DFT (r2SCAN) predicts that the (001) face of Cs1 F1 O3 S1 [P21/c, no. 14] (OF termination above 2 O) has a surface energy of 0.11 J/m2.